First-principles data

| compound | symmetry | system | method | remark | transition level above valence band (+3/+2) [eV] | transition level below conduction band (+3/+2) [eV] |
|---|---|---|---|---|---|---|
| wurtzite InN | P6_3mc, No. 186 | Cr interstitial | DD-RSH-CAM | an unsure finite-size correction; a lower state may be missing; less sure for a partly filled d or f shell; this method missed its lab check | 0.66 | 0.02 |